DFT results

Compound	Space group	Method	Result
LuPtRuSc	No. 216	r2SCAN meta-GGA	resistivity at 300 K of a square wire 8 nm wide in r2SCAN 22.2 μΩ cm
B6La	No. 221	r2SCAN meta-GGA	resistivity at 300 K of a square wire 8 nm wide in r2SCAN 29.8 μΩ cm
H6LiPdSr2	No. 123	r2SCAN meta-GGA	resistivity at 300 K of a square wire 8 nm wide in r2SCAN 57.8 μΩ cm
La2PSe	No. 166	r2SCAN meta-GGA	resistivity at 300 K of a square wire 8 nm wide in r2SCAN 44.5 μΩ cm
CsCl-type LuPd	-	r2SCAN meta-GGA	resistivity at 300 K of a square wire 8 nm wide in r2SCAN 14.0 μΩ cm
InPb	No. 166	r2SCAN meta-GGA	resistivity at 300 K of a square wire 8 nm wide in r2SCAN 32.8 μΩ cm
Ba2GeC3H2	No. 166	r2SCAN meta-GGA	resistivity at 300 K of a square wire 8 nm wide in r2SCAN 47.3 μΩ cm
Sc2Mg2Cd3Zn	P-4m2	r2SCAN meta-GGA	resistivity at 300 K of a square wire 8 nm wide in r2SCAN 21.6 μΩ cm
Pt4CdInSi	P4/mmm	r2SCAN meta-GGA	resistivity at 300 K of a square wire 8 nm wide in r2SCAN 13.0 μΩ cm
CdI2-type IrTe2	-	r2SCAN meta-GGA	resistivity at 300 K of a square wire 8 nm wide in r2SCAN 53.1 μΩ cm
CSbTi2	No. 194	r2SCAN meta-GGA	resistivity at 300 K of a square wire 8 nm wide in r2SCAN 31.0 μΩ cm
Be2PdRh	No. 225	r2SCAN meta-GGA	resistivity at 300 K of a square wire 8 nm wide in r2SCAN 17.2 μΩ cm
In3Rh4Sc	No. 229	r2SCAN meta-GGA	resistivity at 300 K of a square wire 8 nm wide in r2SCAN 49.1 μΩ cm
Ni2ZrAl	Fm-3m	r2SCAN meta-GGA	resistivity at 300 K of a square wire 8 nm wide in r2SCAN 64.4 μΩ cm
CaNi2Si	No. 194	r2SCAN meta-GGA	resistivity at 300 K of a square wire 8 nm wide in r2SCAN 15.0 μΩ cm
CoLaSi3	No. 107	r2SCAN meta-GGA	resistivity at 300 K of a square wire 8 nm wide in r2SCAN 43.7 μΩ cm
CeIrNP	No. 129	r2SCAN meta-GGA	resistivity at 300 K of a square wire 8 nm wide in r2SCAN 49.1 μΩ cm
In2LiMg3	No. 123	r2SCAN meta-GGA	resistivity at 300 K of a square wire 8 nm wide in r2SCAN 13.8 μΩ cm
CuPSiZr	No. 129	r2SCAN meta-GGA	resistivity at 300 K of a square wire 8 nm wide in r2SCAN 49.1 μΩ cm
CsRhSb	No. 129	r2SCAN meta-GGA	resistivity at 300 K of a square wire 8 nm wide in r2SCAN 48.6 μΩ cm
Be3Cu2Zr	No. 191	r2SCAN meta-GGA	resistivity at 300 K of a square wire 8 nm wide in r2SCAN 17.0 μΩ cm
β-AlNi	-	r2SCAN meta-GGA	resistivity at 300 K of a square wire 8 nm wide in r2SCAN 15.1 μΩ cm; thermal conductivity of the electrons at 300 K 134 W/(m K)
As2Co2Na	No. 139	r2SCAN meta-GGA	resistivity at 300 K of a square wire 8 nm wide in r2SCAN 45.7 μΩ cm
Hg2Pd	No. 123	r2SCAN meta-GGA	resistivity at 300 K of a square wire 8 nm wide in r2SCAN 32.3 μΩ cm
CaH4NaPd2	No. 123	r2SCAN meta-GGA	resistivity at 300 K of a square wire 8 nm wide in r2SCAN 9.2 μΩ cm
FSr	No. 129	r2SCAN meta-GGA	resistivity at 300 K of a square wire 8 nm wide in r2SCAN 20.2 μΩ cm
Be2P3Zn2	No. 166	r2SCAN meta-GGA	resistivity at 300 K of a square wire 8 nm wide in r2SCAN 34.3 μΩ cm
CSc2Tl	No. 166	r2SCAN meta-GGA	resistivity at 300 K of a square wire 8 nm wide in r2SCAN 24.1 μΩ cm
In2LiMg	No. 123	r2SCAN meta-GGA	resistivity at 300 K of a square wire 8 nm wide in r2SCAN 18.2 μΩ cm
LiNi2Sn2	No. 187	r2SCAN meta-GGA	resistivity at 300 K of a square wire 8 nm wide in r2SCAN 17.2 μΩ cm
SbScTe	No. 129	r2SCAN meta-GGA	resistivity at 300 K of a square wire 8 nm wide in r2SCAN 48.8 μΩ cm
BaPd5	No. 191	r2SCAN meta-GGA	resistivity at 300 K of a square wire 8 nm wide in r2SCAN 28.6 μΩ cm